Calculated properties

| Crystal | System | Functional | Remark | Result |
|---|---|---|---|---|
| amorphous Ga-Zn oxide (Ga:Zn = 2:1) | O atom (bonded to 3 Ga and 1 Zn at 1.84 to 2.37 Å), defect-free, quenched sample 3 | HSE06 on r²SCAN geometries | such values missed their lab check; a learned potential made the glass | quadrupole coupling C_Q of ¹⁷O 5.18 MHz |
| amorphous In-Ga-O with In:Ga = 3:1 | O atom (bonded to 3 In and 1 Ga at 2.10 to 2.21 Å) (the higher in coupling of 2 such), defect-free, melt-quenched sample 8 | HSE06 on r²SCAN geometries | such values missed their lab check; a learned potential made the glass | quadrupole coupling C_Q of ¹⁷O 2.12 MHz |
| amorphous In-Ga-Zn oxide (In:Ga:Zn = 3:2:1) | O atom (bonded to 3 In and 1 Zn; 2.95 Å from the defect) at an O vacancy holding one H (charge -1; as H on metal; the missing O was bonded to 2 In, 1 Ga and 1 Zn; nearest metals Ga at 1.6 Å, In at 2.1 Å, In at 2.2 Å, Zn at 2.9 Å and Zn at 3.0 Å) | HSE06 on r²SCAN geometries | such values missed their lab check; a learned potential made the glass; it may ionize in a larger cell; metals trap two of the electrons, and in HSE06 such forms are almost never as stable as charge +1 | quadrupole coupling C_Q of ¹⁷O 2.80 MHz |
| amorphous indium gallium zinc oxide with an atomic ratio of In:Ga:Zn = 2:1:3 | O atom (bonded to 2 In and 2 Zn; 2.39 Å from the defect) at interstitial H (charge -1; as H on metal; nearest metals In at 1.8 Å, Zn at 2.4 Å, Zn at 2.5 Å, In at 2.8 Å and Zn at 3.0 Å) | HSE06 on r²SCAN geometries | such values missed their lab check; a learned potential made the glass; usually not the lowest form at this charge | quadrupole coupling C_Q of ¹⁷O 2.09 MHz |
| amorphous Ga-Zn-O with Ga:Zn = 5:1 | O atom (bonded to 3 Ga at 1.86 to 2.06 Å), defect-free, melt-quenched sample 4 | HSE06 on r²SCAN geometries | such values missed their lab check; a learned potential made the glass | quadrupole coupling C_Q of ¹⁷O 5.24 MHz |
| amorphous In-Ga-O with In:Ga = 2:1 | O atom (of a hydroxyl; neighbours Ga at 1.99 Å (which has 5 O), Ga at 2.01 Å (6 O), In at 2.31 Å (6 O); H at 1.022 Å; 1.02 Å from the defect) at interstitial H (charge +1; as a hydroxyl; nearest metals Ga at 2.4 Å, Ga at 2.4 Å, Ga at 2.4 Å, In at 2.8 Å and In at 2.9 Å) | HSE06 on r²SCAN geometries | such values missed their lab check; a learned potential made the glass; the sign means little, as η is near 1 | quadrupole coupling C_Q of ¹⁷O 2.96 MHz; field-gradient asymmetry η 0.97 |
| amorphous indium gallium zinc oxide with an atomic ratio of In:Ga:Zn = 1:1:4 | O atom (bonded to 1 In, 1 Ga and 2 Zn; 2.51 Å from the defect) at an O vacancy (charge 0; the missing O was bonded to 2 Ga and 2 Zn; nearest metals Ga at 1.5 Å, Ga at 1.6 Å, Zn at 2.5 Å, Zn at 2.8 Å and Zn at 3.3 Å) | r2SCAN | such values missed their lab check; a learned potential made the glass; includes a lasting rearrangement of the glass; the sign means little, as η is near 1 | quadrupole coupling C_Q of ¹⁷O 1.89 MHz; field-gradient asymmetry η 0.90 |
| amorphous In-Zn-O with In:Zn = 5:1 | O atom (bonded to 3 In; 3.42 Å from the defect) at interstitial H (charge -1; as a hydroxyl; nearest metals In at 2.6 Å, In at 3.0 Å, In at 3.0 Å, In at 3.3 Å and In at 3.3 Å) | LAK on r²SCAN geometries | such values missed their lab check; a learned potential made the glass; the structure isn't a minimum in HSE06; it may ionize in a larger cell; metals trap two of the electrons, and in HSE06 such forms are almost never as stable as charge +1; includes a lasting rearrangement of the glass | quadrupole coupling C_Q of ¹⁷O 5.47 MHz |
| amorphous indium gallium zinc oxide with an atomic ratio of In:Ga:Zn = 2:1:1 | O atom (bonded to 3 In and 1 Ga; 3.32 Å from the defect) at an O vacancy holding one H (charge -1; as H on metal; the missing O was bonded to 1 In, 1 Ga and 1 Zn; nearest metals Ga at 1.5 Å, In at 1.9 Å, Zn at 2.4 Å, Ga at 3.4 Å and Ga at 3.6 Å) | HSE06 on r²SCAN geometries | such values missed their lab check; a learned potential made the glass; it may ionize in a larger cell; metals trap two of the electrons, and in HSE06 such forms are almost never as stable as charge +1 | quadrupole coupling C_Q of ¹⁷O -2.42 MHz |
| amorphous In-Ga-Zn oxide (In:Ga:Zn = 1:2:1) | O atom (bonded to 2 Ga and 1 Zn; to 2 Ga without the defect; 3.16 Å from the defect) at interstitial H (charge -1; as H on metal; nearest metals Ga at 1.5 Å, Zn at 2.3 Å, Ga at 3.1 Å, Ga at 3.2 Å and Ga at 3.2 Å) | HSE06 on r²SCAN geometries | such values missed their lab check; a learned potential made the glass; usually not the lowest form at this charge | quadrupole coupling C_Q of ¹⁷O -5.17 MHz |
| amorphous indium gallium zinc oxide with an atomic ratio of In:Ga:Zn = 1:3:6 | O atom (bonded to 4 Zn; 2.89 Å from the defect) at an O vacancy with one H 3.6 Å away (charge -1; as H on metal; the missing O was bonded to 4 Zn; the metals nearest to the vacant site are Zn at 1.6 Å, In at 1.6 Å, Zn at 1.9 Å, Zn at 3.3 Å and Zn at 3.5 Å) | HSE06 on r²SCAN geometries | such values missed their lab check; a learned potential made the glass; metals trap two of the electrons, and in HSE06 such forms are almost never as stable as charge +1 | quadrupole coupling C_Q of ¹⁷O 2.35 MHz |
| amorphous In-Zn oxide (In:Zn = 2:1) | O atom (bonded to 3 In and 1 Zn; 3.03 Å from the defect) at interstitial H (charge -1; as a hydroxyl; nearest metals In at 2.4 Å, In at 2.7 Å, In at 2.7 Å, In at 3.3 Å and In at 3.4 Å) | LAK on r²SCAN geometries | such values missed their lab check; a learned potential made the glass; it may ionize in a larger cell; metals trap two of the electrons, and in HSE06 such forms are almost never as stable as charge +1 | quadrupole coupling C_Q of ¹⁷O 2.67 MHz |
| low-density a-InGaZnO4 model with ρ = 5.24 g·cm⁻³ | O atom (bonded to 2 In and 1 Ga; 2.89 Å from the defect) at an O vacancy (charge +2; the missing O was bonded to 1 In and 2 Ga; nearest metals Ga at 2.0 Å, In at 2.6 Å, Zn at 2.8 Å, Ga at 2.8 Å and Ga at 3.2 Å) | HSE06 on r²SCAN geometries | such values missed their lab check; a learned potential made the glass; includes a lasting rearrangement of the glass | quadrupole coupling C_Q of ¹⁷O 5.34 MHz |
| amorphous indium gallium zinc oxide with an atomic ratio of In:Ga:Zn = 1:4:1 | O atom (bonded to 1 In, 2 Ga and 1 Zn; 3.97 Å from the defect) at interstitial H (charge -1; as a hydroxyl; nearest metals Ga at 2.4 Å, Zn at 2.5 Å, Ga at 2.8 Å, In at 2.8 Å and Zn at 3.0 Å) | LAK on r²SCAN geometries | such values missed their lab check; a learned potential made the glass; metals trap two of the electrons, and in HSE06 such forms are almost never as stable as charge +1 | quadrupole coupling C_Q of ¹⁷O 2.77 MHz |
| amorphous indium gallium zinc oxide with an atomic ratio of In:Ga:Zn = 3:1:1 | O atom (bonded to 4 In; to 3 In without the defect; 3.74 Å from the defect) at an O vacancy with one H 3.4 Å away (charge -1; as H on metal; the missing O was bonded to 2 In, 1 Ga and 1 Zn; the metals nearest to the vacant site are In at 1.9 Å, In at 1.9 Å, In at 2.5 Å, Zn at 2.5 Å and Ga at 3.3 Å) | r2SCAN | such values missed their lab check; a learned potential made the glass; metals trap two of the electrons, and in HSE06 such forms are almost never as stable as charge +1 | quadrupole coupling C_Q of ¹⁷O -3.01 MHz; field-gradient asymmetry η 0.55 |
| amorphous indium gallium zinc oxide with an atomic ratio of In:Ga:Zn = 4:1:1 | O atom (bonded to 2 In and 1 Ga at 1.87 to 2.10 Å), defect-free, melt-quenched sample 6 | HSE06 on r²SCAN geometries | such values missed their lab check; a learned potential made the glass | quadrupole coupling C_Q of ¹⁷O 4.57 MHz |
| amorphous indium gallium zinc oxide with an atomic ratio of In:Ga:Zn = 10:1:1 | O atom (bonded to 3 In and 1 Ga; 2.88 Å from the defect) at an O vacancy (charge 0; the missing O was bonded to 3 In and 1 Ga; nearest metals Ga at 1.5 Å, In at 2.2 Å, In at 2.2 Å, In at 2.8 Å and In at 3.6 Å) | LAK on r²SCAN geometries | such values missed their lab check; a learned potential made the glass; the structure isn't a minimum in HSE06; includes a lasting rearrangement of the glass | quadrupole coupling C_Q of ¹⁷O -2.22 MHz |
| amorphous In-Ga-O with In:Ga = 1:5 | O atom (bonded to 1 In and 2 Ga; 2.90 Å from the defect) at interstitial H (charge +1; as a hydroxyl; nearest metals Ga at 2.4 Å, Ga at 2.6 Å, Ga at 2.9 Å, Ga at 2.9 Å and In at 3.1 Å) | LAK on r²SCAN geometries | such values missed their lab check; a learned potential made the glass; includes a lasting rearrangement of the glass | quadrupole coupling C_Q of ¹⁷O 4.27 MHz |
| amorphous Ga-Zn oxide (Ga:Zn = 1:2) | O atom (bonded to 1 Ga and 3 Zn; 3.11 Å from the defect) at interstitial H (charge +1; as a hydroxyl; nearest metals Ga at 2.4 Å, Zn at 2.5 Å, Zn at 2.5 Å, Zn at 2.7 Å and Zn at 2.7 Å) | r2SCAN | such values missed their lab check; a learned potential made the glass; includes a lasting rearrangement of the glass | quadrupole coupling C_Q of ¹⁷O -3.00 MHz; field-gradient asymmetry η 0.14 |
| amorphous In-Ga-O with In:Ga = 1:1 | O atom (bonded to 3 In at 2.05 to 2.22 Å), defect-free, melt-quenched sample 6 | r2SCAN | such values missed their lab check; a learned potential made the glass | quadrupole coupling C_Q of ¹⁷O -3.90 MHz; field-gradient asymmetry η 0.62 |
| amorphous In-Zn-O with In:Zn = 1:5 | O atom (bonded to 4 Zn; 3.03 Å from the defect) at interstitial H (charge +1; as a hydroxyl; nearest metals Zn at 2.2 Å, Zn at 2.3 Å, Zn at 2.5 Å, Zn at 2.8 Å and Zn at 2.9 Å) | HSE06 on r²SCAN geometries | such values missed their lab check; a learned potential made the glass | quadrupole coupling C_Q of ¹⁷O 3.21 MHz |
| amorphous indium gallium zinc oxide with an atomic ratio of In:Ga:Zn = 2:3:1 | O atom (bonded to 3 In and 1 Ga at 1.90 to 2.34 Å), defect-free, melt-quenched sample 3 | r2SCAN | such values missed their lab check; a learned potential made the glass | quadrupole coupling C_Q of ¹⁷O 2.57 MHz; field-gradient asymmetry η 0.85 |
| amorphous Ga-Zn-O with Ga:Zn = 1:5 | O atom (bonded to 1 Ga and 3 Zn at 1.87 to 2.20 Å), defect-free, melt-quenched sample 3 | HSE06 on r²SCAN geometries | such values missed their lab check; a learned potential made the glass | quadrupole coupling C_Q of ¹⁷O 2.92 MHz |
| amorphous In-Ga-O with In:Ga = 1:2 | O atom (bonded to 1 In and 2 Ga; 3.17 Å from the defect) at an O vacancy (charge +2; the missing O was bonded to 2 Ga; nearest metals Ga at 2.2 Å, Ga at 2.7 Å, Ga at 2.9 Å, In at 3.4 Å and In at 3.5 Å) | LAK on r²SCAN geometries | such values missed their lab check; a learned potential made the glass | quadrupole coupling C_Q of ¹⁷O 4.77 MHz |